crystal  symmetry  case  method  magnetic moment of Ir in the lowest-energy state [μ_B]  relaxation volume in the lowest-energy state [Å³]  shortest Ir-Al distance in the lowest-energy state [Å]  shortest Ir-V distance in the lowest-energy state [Å]
AlV₂C  No. 194  interstitial Ir diffusion  r²SCAN  0  17.8  2.25  2.48